First-principles data

V3W3Mo2 [Immm] by DFT-r2SCAN -> mean atomic volume 14.7 Å^3/atom
(100) VTi2O6 surface [Pnnm, no. 58], 9.3 Å film by optB88-vdW -> magnetic moment 0.11 Bohr magnetons per atom
Pt4Si [P4/nmm] by BLYP (remark: doubtful) -> density of states within about 0.2 eV of the Fermi energy 0.540 states/eV per atom
Cd5SSeTe3 [Cm], (010) surface, 4.4 Å film by HISS -> calculated band gap 3.12 eV